Simulation summary

formula & system & theory & remark & Hf 4f7/2 core ionization energy (relative to the vacuum level of the surface with no adsorbate, calibrated using one experimental peak) [eV] \\
\hline
clean m-HfO$_{2}$($\bar{1}$11) & surface Hf atom (bonded to 6 O, and to S of the adsorbate; 1.4 Å below the adsorbate-free surface's top heavy atom) beside intact adsorbed thiophene, coverage 0.76 per nm² & HSE06 ΔSCF on r2SCAN+rVV10 geometries & its lab check passed, but had no case like this; its calibration, in a metal, may not carry over; less sure for a transition metal in a compound & 21.64 \\